First-principles data

Q: What does r2SCAN+D3(BJ) give for Nb3WS3Se4Te (space group Cm)?
A: The formation energy is -0.94 eV/atom.

Q: What does PBEsol+D3(BJ) give for Na2Be2O3 (space group No. 14) (remark: doubtful: it includes the strain energy of another functional's geometry)?
A: The formation energy is -2.21 eV/atom.

Task: estimate the PET-OMAD-S (machine-learned potential) result for PtIr (space group No. 166).
Answer: formation energy 0.06 eV/atom

Q: What does MACE-MPA-0 (machine-learned potential) give for TaVCN (space group No. 8)?
A: The formation energy is -0.58 eV/atom.

Q: What does DFT-r2SCAN give for h-TiAl2?
A: The formation energy is -0.48 eV/atom.

Task: estimate the DFT-PBEsol result for Li2NbBiO6 (space group No. 148).
Answer: formation energy -1.97 eV/atom

Task: estimate the LAK result for SnSi3 (space group No. 156).
Answer: formation energy 0.20 eV/atom

Q: What does WC give for MnBi (manganese bismuthide) (space group No. 194)?
A: The formation energy is 0.28 eV/atom.
In experiments on MnBi (P63/mmc), the formation enthalpy is -20.1 kJ/mol (NiAs type, 298 K).

Task: estimate the r2SCAN+rVV10 result for W5S4Se2Te4 (space group No. 8) (remark: doubtful: it includes the strain energy of another functional's geometry).
Answer: formation energy -0.51 eV/atom

Q: What does MACE-MPA-0 (machine-learned potential) give for TaNbCN (space group R3m)?
A: The formation energy is -0.82 eV/atom.

Q: What does LAK give for Cd2AsBr (space group No. 160) (remark: doubtful: it includes the strain energy of another functional's geometry)?
A: The formation energy is -0.56 eV/atom.

Q: What does PET-MAD-S 1.6 (machine-learned potential) give for Cu4BiAs3S4 (space group No. 6)?
A: The formation energy is -0.23 eV/atom.

Q: What does PET-OMAD-S (machine-learned potential) give for GeC2N4 (space group Pn-3m)?
A: The formation energy is 0.21 eV/atom.

Q: What does DFT-r2SCAN give for VTaC2 (space group P-6) (remark: doubtful: it includes the strain energy of another functional's geometry)?
A: The formation energy is -0.07 eV/atom.

Task: estimate the DFT-PBEsol result for ZnAl4HfN6 (space group No. 8).
Answer: formation energy -1.33 eV/atom

Q: What does DFT-PBE give for cadmium cobaltite spinel?
A: The formation energy is -1.05 eV/atom.

Q: What does PET-OMat-S+D3(BJ) (machine-learned potential) give for SnMoS4 (space group No. 187)?
A: The formation energy is -0.53 eV/atom.

Task: estimate the MACE-MPA-0 (machine-learned potential) result for ZnCdSn2O6 (space group No. 8).
Answer: formation energy -1.60 eV/atom

Q: What does DFT-PBEsol give for B3C6PN2 (space group No. 1)?
A: The formation energy is 0.01 eV/atom.

Q: What does DFT-PBEsol give for Zr2VN3 (space group No. 164) (remark: doubtful)?
A: The formation energy is -1.65 eV/atom.

Q: What does MACE-MPA-0 (machine-learned potential) give for Nb4SiGe2Sn3 (space group Imm2)?
A: The formation energy is 0.03 eV/atom.

Task: estimate the DFT-PBE result for a sheet of InGaS2 (remark: doubtful: it includes the strain energy of another functional's geometry).
Answer: formation energy -0.56 eV/atom

Task: estimate the DFT (LDA) result for Ge4Si (space group C2/m).
Answer: formation energy 0.01 eV/atom

Task: estimate the DFT (LDA) result for SnPt3S2Se6 (space group No. 156) (remark: doubtful: it includes the strain energy of another functional's geometry).
Answer: formation energy -0.41 eV/atom